Calculations on Ga3 Rh1 (Cmcm) with DFT (PBE) yield a magnetic moment per atom of 0.0 μB/atom. Calculations on O7 P2 Re1 (Pnnm) with DFT (r2SCAN) yield a magnetic moment per atom of 0.0 μB/atom. With hybrid DFT (HSE06), we obtain for wurtzite-stannite Li₂CdGeS₄ a magnetic moment per atom of 0.0 μB/atom. With r²SCAN+rVV10, we obtain for Cd1 K2 Sn1 Te4 (I4̄2m) a magnetic moment per atom of 0.0 μB/atom. Calculations on Fe2 Ge1 O4 (Fd3̄m) with DFT (r2SCAN) yield a magnetic moment per atom of 1.1 μB/atom. Calculations on Mn2CrI7 (R-3m) with r²SCAN+rVV10 yield a magnetic moment per atom of 1.3 μB/atom. With DFT (r2SCAN), we obtain for Li6 Nb1 P1 S8 (Pm) a magnetic moment per atom of 0.0 μB/atom. With DFT (r2SCAN), we obtain for Cr2 In1 O8 Ta1 (Imm2) a magnetic moment per atom of 0.3 μB/atom. Calculations on H1 O2 Rh1 (Pmn2₁) with r²SCAN+rVV10 yield a magnetic moment per atom of 0.0 μB/atom. With r²SCAN+rVV10, we obtain for ordered CaBr₀.₅Cl₁.₅ (C2) a magnetic moment per atom of 0.0 μB/atom. With HSEsol, we obtain for Ba1 Cd1 Sb2 (I4/mmm) a magnetic moment per atom of 0.0 μB/atom. With r²SCAN+rVV10, we obtain for Au1 Cl1 I2 (P2₁/m) a magnetic moment per atom of 0.0 μB/atom.